Calculated properties

Formula, Space group, Case, Method, Remark, Result
CdZnS2, P3m1, "neutral Zn vacancy, 36-atom cell", DFT-r2SCAN, "doubtful: the moment doesn't fit the electron count, so bands are partly filled on this k-mesh", net spin moment of the cell 1.499 μB; largest spin moment on one atom 0.177 μB
wurtzite AlSb, -, "Ge_Al, 5.56% Ge", HSEsol, doubtful, net spin moment of the cell 1 μB